{"compound": "Dy4CrGa12", "space_group": "Im-3m, no. 229", "method": "r²SCAN", "vibrational free energy (50 K) [meV/atom]": 24, "vibrational free energy (100 K) [meV/atom]": 19, "vibrational free energy (200 K) [meV/atom]": -4, "vibrational free energy (298 K) [meV/atom]": -39, "vibrational free energy (600 K) [meV/atom]": -188, "vibrational free energy (1000 K) [meV/atom]": -447}
{"compound": "NiFeO3", "space_group": "R3, no. 146", "method": "r2SCAN+U and HSE06", "remark": "signs depend on the cell's orientation", "piezoelectric strain coefficient (d11) [pC/N]": -2.2, "piezoelectric strain coefficient (d14) [pC/N]": -1.0, "piezoelectric strain coefficient (d15) [pC/N]": -0.1, "piezoelectric strain coefficient (d22) [pC/N]": 0.2, "piezoelectric strain coefficient (d31) [pC/N]": 0.8, "piezoelectric strain coefficient (d33) [pC/N]": -2.1}
{"compound": "ordered Ba0.5Sr0.5ZnOTe", "space_group": "P3m1, no. 156", "method": "r²SCAN", "remark": "signs depend on the cell's orientation", "piezoelectric strain coefficient (d15) [pC/N]": -13.8, "piezoelectric strain coefficient (d22) [pC/N]": 0.4, "piezoelectric strain coefficient (d31) [pC/N]": -0.6, "piezoelectric strain coefficient (d33) [pC/N]": -1.6}
{"compound": "RbLaSeS", "space_group": "R3m, no. 160", "system": "calculated at 300 K", "method": "r2SCAN+rVV10", "cubic forces at classical thermal displacements percent of harmonic": 21, "four phonon percent of heat carrying phonons scattering": 10, "tunnelling percent of conductivity": 2}
{"compound": "BaAgCrSe3", "space_group": "P2_1/m, no. 11", "method": "r²SCAN", "vibrational free energy (50 K) [meV/atom]": 23, "vibrational free energy (100 K) [meV/atom]": 17, "vibrational free energy (200 K) [meV/atom]": -8, "vibrational free energy (298 K) [meV/atom]": -45, "vibrational free energy (600 K) [meV/atom]": -201, "vibrational free energy (1000 K) [meV/atom]": -468}
{"compound": "MgTeO3", "space_group": "Pnma", "method": "r²SCAN", "strongest infrared line [cm-1]": 614, "strongest infrared line's intensity [km/mol]": 644, "total infrared intensity [km/mol]": 3838, "highest polar longitudinal frequency [cm-1]": 749}
{"compound": "La2Mo2O7", "space_group": "Pnnm", "method": "r2SCAN+U", "percent change of axes for 1 percent of volume (a)": 0.23, "percent change of axes for 1 percent of volume (b)": 0.58, "percent change of axes for 1 percent of volume (c)": 0.19}
{"compound": "FeTiTaO6", "space_group": "P42nm", "method": "r2SCAN+U", "nearest neighbours (Ti–O) [Å]": 1.96, "nearest neighbours (Ta–O) [Å]": 1.97, "nearest neighbours (Fe–O) [Å]": 2.01}
{"compound": "SrCu2O3", "space_group": "Cmmm", "system": "at 600 K", "method": "r²SCAN", "median free path (heat carriers) [nm]": 8.0, "median speed (heat carriers) [km/s]": 3.3, "median lifetime (heat carriers) [ps]": 2.7}
{"compound": "ordered CuInSe0.5S1.5", "space_group": "C2, no. 5", "system": "CB electrons", "method": "HSE06+SOC", "highest power factor over relaxation time (300 K) [×10¹⁰ W/(m K² s)]": 1.4, "highest power factor over relaxation time (600 K) [×10¹⁰ W/(m K² s)]": 3.9, "highest power factor over relaxation time (900 K) [×10¹⁰ W/(m K² s)]": 6.9}
{"compound": "InSe3", "space_group": "P1, no. 1", "method": "r2SCAN+rVV10 and r2SCAN", "remark": "signs depend on the cell's orientation", "piezoelectric stress coefficient (e11) [C/m²]": 0.46, "piezoelectric stress coefficient (e12) [C/m²]": -0.18, "piezoelectric stress coefficient (e13) [C/m²]": -0.17, "piezoelectric stress coefficient (e14) [C/m²]": 0.04, "piezoelectric stress coefficient (e15) [C/m²]": -0.05, "piezoelectric stress coefficient (e16) [C/m²]": -0.07}
{"compound": "GeTe2F12", "space_group": "Pnnm, no. 58", "method": "r2SCAN+rVV10", "energy of formation [eV per atom]": -2.40}
{"compound": "TiTa(PO4)3", "space_group": "R3c", "system": "electrons", "method": "HSE06+SOC", "remark": "The electrons are so heavy that they may hop rather than move in bands, which the calculation assumes", "Seebeck coefficient at 300 K (doping 1e+18 per cm³) [μV/K]": -761, "Seebeck coefficient at 300 K (doping 1e+19 per cm³) [μV/K]": -562, "Seebeck coefficient at 300 K (doping 1e+20 per cm³) [μV/K]": -364, "Seebeck coefficient at 300 K (doping 1e+21 per cm³) [μV/K]": -161}
{"compound": "kappa-phase Zr9Mo4O3", "method": "r²SCAN", "rms displacement along one axis at 0 K (Zr) [Å]": 0.035, "rms displacement along one axis at 0 K (Mo) [Å]": 0.033, "rms displacement along one axis at 0 K (O) [Å]": 0.054}
{"compound": "CaCuAs2O7", "space_group": "P2_1/c, no. 14", "method": "r²SCAN", "rms displacement along one axis at 298 K (Ca) [Å]": 0.094, "rms displacement along one axis at 298 K (Cu) [Å]": 0.083, "rms displacement along one axis at 298 K (As) [Å]": 0.074, "rms displacement along one axis at 298 K (O) [Å]": 0.102}
{"compound": "La4O4Se3", "space_group": "Amm2, no. 38", "system": "calculated at 300 K", "method": "r²SCAN", "cubic forces at classical thermal displacements percent of harmonic": 16, "four phonon percent of heat carrying phonons scattering": 6, "tunnelling percent of conductivity": 5}
{"compound": "CdZnS2", "space_group": "I-42d", "system": "electrons", "method": "HSE06+SOC", "Seebeck coefficient at 900 K (doping 1e+18 per cm³) [μV/K]": -425, "Seebeck coefficient at 900 K (doping 1e+19 per cm³) [μV/K]": -234, "Seebeck coefficient at 900 K (doping 1e+20 per cm³) [μV/K]": -85}
{"compound": "Ba2Mg2As2O", "space_group": "C2/m, no. 12", "method": "r²SCAN", "electronic permittivity": 7.05, "ionic permittivity": 14.7, "refractive index": 2.65, "birefringence": 0.103, "reflectance below the gap": 0.205, "electronic polarisability [Å³ per formula unit]": 27.0}
{"compound": "ScPtGe", "space_group": "Pnma, no. 62", "method": "PBEsol+SOC", "phonon energy below which half of the resistivity at 77 K lies [meV]": 9.8}
{"compound": "tricalcium aluminate", "space_group": "I4/mmm, no. 139", "method": "r²SCAN", "Frohlich coupling (hole)": 3.9, "Frohlich coupling (electron)": 2.7}
{"compound": "sodium cuprate(III)", "space_group": "C2/m, no. 12", "system": "calculated at 300 K", "method": "r²SCAN", "median speed (heat carriers along the best direction) [km/s]": 4.5, "median lifetime (heat carriers along the best direction) [ps]": 4.6}
{"compound": "Zn3MnSe4", "space_group": "P-43m, no. 215", "system": "calculated at 300 K", "method": "r²SCAN", "frequency below which heat is carried (50%) [cm-1]": 28, "frequency below which heat is carried (90%) [cm-1]": 59}
{"compound": "ordered HgGeAs0.5P1.5", "space_group": "C2, no. 5", "system": "holes", "method": "HSE06+SOC", "Seebeck coefficient at 900 K (doping 1e+18 per cm³) [μV/K]": 168, "Seebeck coefficient at 900 K (doping 1e+19 per cm³) [μV/K]": 397, "Seebeck coefficient at 900 K (doping 1e+20 per cm³) [μV/K]": 232, "Seebeck coefficient at 900 K (doping 1e+21 per cm³) [μV/K]": 107}
{"compound": "CdBeO2", "space_group": "I-42d, no. 122", "method": "r²SCAN", "volume [Å³ per atom]": 10.3}
{"compound": "ScPtP", "space_group": "Pnma, no. 62", "method": "r²SCAN", "mean phonon frequency [cm-1]": 202, "Debye temperature of the mean phonon frequency [K]": 388, "widest phonon gap [cm-1]": 17, "zero point energy [meV/atom]": 37.6, "isochoric specific heat at 298 K [J/(g K)]": 0.251}
{"compound": "iron mononitride", "space_group": "F-43m, no. 216", "system": "calculated at 300 K", "method": "r²SCAN", "remark": "These force constants put the top of the spectrum at 581 cm⁻¹, where frozen waves give 616, so the fit is doubtful", "median free path (heat carriers) [nm]": 490, "median speed (heat carriers) [km/s]": 3.6, "median lifetime (heat carriers) [ps]": 130}
{"compound": "Cu2ZnSiSe3S", "space_group": "Cm, no. 8", "system": "holes", "method": "r2SCAN+SOC", "remark": "The undoped crystal's own electrons and holes change the coefficient by 10 μV/K or more up to 10¹⁸ per cm³ at 900 K, and the second set's often at heavier doping and lower temperature too. Those values hang on the gap, and on giving electrons and holes the same relaxation time. r2SCAN usually makes a gap too narrow. HSE06 gives these bands a gap of 1.75 eV", "highest power factor over relaxation time (300 K) [×10¹⁰ W/(m K² s)]": 17, "highest power factor over relaxation time (600 K) [×10¹⁰ W/(m K² s)]": 47, "highest power factor over relaxation time (900 K) [×10¹⁰ W/(m K² s)]": 71}
{"compound": "γ-CuTi-type TiAg", "system": "calculated at 600 K", "method": "r²SCAN", "frequency below which heat is carried (50%) [cm-1]": 127, "frequency below which heat is carried (90%) [cm-1]": 235}
{"compound": "trimanganese silicide", "space_group": "Fm-3m, no. 225", "method": "r²SCAN", "strongest Raman line [cm-1]": 299}
{"compound": "Mg5ZnO6", "space_group": "C2/m, no. 12", "method": "r²SCAN", "volume [Å³ per atom]": 9.4}
{"compound": "zinc(II) selenide", "system": "CB electrons", "method": "HSE06+SOC", "Seebeck coefficient at 600 K (doping 1e+18 per cm³) [μV/K]": -329, "Seebeck coefficient at 600 K (doping 1e+19 per cm³) [μV/K]": -150, "Seebeck coefficient at 600 K (doping 1e+20 per cm³) [μV/K]": -44}
{"compound": "PdF2", "space_group": "P21/c", "method": "r2SCAN and r2SCAN+rVV10", "static permittivity": 6.0}